crystal  space group  system  functional  remark  lowest eigenvalue of the saddle-point elastic dipole tensor relative to the orientation-averaged ground state (positive for lattice expansion) [eV]  second-largest eigenvalue of the migration dipole tensor P_sad − ⟨Pgs⟩, ground state averaged over its orientations, positive sign for dilation [eV]  largest eigenvalue of ΔPij = Pij(saddle) − ⟨Pij(ground state)⟩ averaged over orientations (positive for lattice expansion) [eV]
periclase (MgO)  -  vacancy-mediated Na diffusion on the Mg sublattice, path: the lowest for long-range travel, charge -3  r2SCAN  the pair may not be bound; a rival form or path lies close; not checked against measurements  -2.1  -2.0  16.0
bixbyite In2O3  -  Ga diffusing interstitially, path: the lowest for long-range travel, charge +3  PBEsol  a rival form or path lies close; not checked against measurements  -12.4  -0.1  1.5
zincite (ZnO)  -  vacancy-mediated Si diffusion on the Zn sublattice, path: the lowest for long-range travel within one plane, charge 0  PBEsol  a rival form or path lies close; not checked against measurements  -8.0  -1.4  1.0
α-Al2O3  -  Be diffusing interstitially, path: the lowest for long-range travel, charge +2  r2SCAN  not checked against measurements  -5.8  7.8  19.4
fluorite-type CoSi2  Fm-3m  He migration by the interstitial mechanism, path: the lowest for long-range travel  r2SCAN  not checked against measurements  7.5  8.9  10.4
hexagonal GaN  -  Ge diffusing interstitially, path: the lowest for long-range travel within one plane, charge +2  PBEsol  a rival form or path lies close; not checked against measurements  -13.5  1.2  13.8
HfSiO4  I4_1/amd  Ga diffusing interstitially, path: the lowest for long-range travel along one line, charge +3  PBEsol  not checked against measurements  -0.5  2.7  3.4
HfZrO4  Pc  S diffusing interstitially, an ordered alloy, path: the lowest for long-range travel along one line, charge +2  HSE06  a rival form or path lies close; not checked against measurements  -2.1  10.0  22.4
beta-Si3N4  -  Hf diffusing interstitially, path: the lowest for long-range travel along one line, charge +2  PBEsol  the supercell may bias an open shell's anisotropy; not checked against measurements  -6.5  -3.3  5.9
3C-SiC  F-43m  La migration by the interstitial mechanism, path: the lowest for long-range travel, charge +3  PBEsol  not checked against measurements  -15.2  7.4  11.0
Ta  Im-3m  Sn migration by the vacancy mechanism, path: the lowest for long-range travel, on Ta's site, paired with a vacancy of Ta  RPBE  a rival form or path lies close; the same calculation in PBEsol missed its lab check  -3.5  2.5  2.6
zinc-blende ZnS  F-43m  Cu migration by the interstitial mechanism, path: the lowest for long-range travel, charge +1  PBEsol  not checked against measurements  -1.4  -0.7  -0.2
w-AlN  -  vacancy-mediated As diffusion on the N sublattice, path: the lowest for long-range travel within one plane, charge +1  DD-r2SCAN  a rival form or path lies close; not checked against measurements  -2.0  2.1  19.7
A-type La2O3  -  vacancy-mediated Ga diffusion on the La sublattice, path: the lowest for long-range travel within one plane, charge -3  PBEsol  a rival form or path lies close; not checked against measurements  -3.9  2.0  10.8
ferroelectric orthorhombic HfO2  -  W diffusing interstitially, path: the lowest for long-range travel along one line, charge +2  r2SCAN  not checked against measurements  -25.4  5.3  8.3
Au  Fm-3m  Ti migration by the vacancy mechanism, path: the lowest for long-range travel, on Au's site, paired with a vacancy of Au  r2SCAN  the same calculation in PBEsol missed its lab check  1.6  2.2  7.7
diamond (C)  -  Sb diffusing interstitially, path: the lowest for long-range travel, charge 0  HSE06  a rival form or path lies close; the same calculation in r2SCAN missed its lab check  -41.9  -2.4  53.8
osbornite (TiN)  -  vacancy-mediated F diffusion on the N sublattice, path: the lowest for long-range travel  PBEsol  a rival form or path lies close; not checked against measurements  3.1  8.3  18.0
rutile SnO2  P4_2/mnm  vacancy-mediated Cl diffusion on the O sublattice, path: the lowest for long-range travel, charge +3  HSE06  a rival form or path lies close; not checked against measurements  -17.9  4.5  17.8
Si2N2O  Cmc21  Ga migration by the interstitial mechanism, path: the lowest for long-range travel along one line, charge +1  r2SCAN  not checked against measurements  -3.3  -0.5  7.0
C54 TiSi2  -  O diffusing interstitially, path: the lowest for long-range travel along one line  RPBE  a rival form or path lies close; not checked against measurements  -8.6  2.1  8.4
C-type Y2O3  -  Si diffusing interstitially, path: the lowest for long-range travel, charge +4  PBEsol  not checked against measurements  -12.0  -1.7  1.1
monoclinic Ga2O3  -  K diffusing interstitially, path: the lowest for long-range travel along one line, charge +1  HSE06  a rival form or path lies close; not checked against measurements  -18.8  4.3  6.9
face-centered cubic Rh  -  vacancy-mediated Ru diffusion on the Rh sublattice, path: the lowest for long-range travel  RPBE  a rival form or path lies close; the same calculation in PBEsol missed its lab check  0.3  2.9  12.7